Computed values

Q: What does r2SCAN+rVV10 give for Fm-3m Al(111) on I-42d CuBSe2(110)?
A: The shortest distance across is 2.24 Å and the interface dipole is -0.571 eV.

Q: What does r2SCAN+rVV10 give for AuSn(10-10)/SiSe₂(110)?
A: The shortest distance across is 3.54 Å and the interface dipole is 0.311 eV.